Simulation summary

KMnF3 in I4/mcm was studied in r2SCAN+U, where its in-plane (ab) hole effective mass equals 10 m₀ and its hole effective mass along the c axis equals 19 m₀.

YOAt in P4/nmm was studied in r2SCAN+rVV10, where its Y–O nearest-neighbor distance equals 2.25 Å and its Y–At nearest-neighbor distance equals 3.45 Å.